First-principles data

With PBEsol, we obtain for interstitial N at the coincidence interface of C54 TiSi2(001) with Ti-terminated TiN(111) (one solute atom per 1.38 nm², matched at 7:19 surface cells, rotated by 4.2°, TiN strained by -3.1% and -3.6%, with a the shortest axis and c the longest) (remark: not checked against measurements; an idealized interface, with no sites tried inside the TiN; the host has moments that may be an artifact; the interface was relaxed in a higher electronic state) a lowest segregation energy relative to an interstitial site in bulk TiSi2 (negative = favored) of -2.41 eV.